Within vdW-DF3-opt2, the (110) MgPtAs surface (space group F-43m) (10.7 Å thick film) is found to have an average DOS within approximately ±0.2 eV of the Fermi level of 0.351 states/eV per atom.
Within DFT-HSE06, the (10-10) MgLaPd2Ge2 surface (space group P-3m1) (7.5 Å thick film) is found to have an average DOS within approximately ±0.2 eV of the Fermi level of 0.380 states/eV per atom.
A (100)-cut slab of MgSnP (around 9 Å in thickness, indices relative to the ordered structure's axes) was studied in DFT-PBEsol (remark: doubtful), where its average DOS within approximately ±0.2 eV of the Fermi level equals 0.299 states/eV per atom.
A (110)-cut slab of Hf2NbGa (thickness ~7 Å, Al replacing the outermost Ga atoms) was studied in v2-sregTM, where its average DOS within approximately ±0.2 eV of the Fermi level equals 1.065 states/eV per atom.
TaSn2S4Se2 (space group C2/m) was studied in OFR2, where its average DOS within approximately ±0.2 eV of the Fermi level equals 0.214 states/eV per atom.
the (101) Ti3WIr2 surface (space group P4/mmm) (8.8 Å thick film) was studied in r²SCAN+rVV10, where its average DOS within approximately ±0.2 eV of the Fermi level equals 0.887 states/eV per atom.
The (010) surface of La5IrGa2 (space group Pbam) (12.1 Å film) was studied in DFT-r2SCAN, where its average DOS within approximately ±0.2 eV of the Fermi level equals 1.006 states/eV per atom.
Within DFT-r2SCAN, the (110) surface of NiB (nickel monoboride) (space group Pnma) (7.8 Å thick film) is found to have an average DOS within approximately ±0.2 eV of the Fermi level of 0.378 states/eV per atom.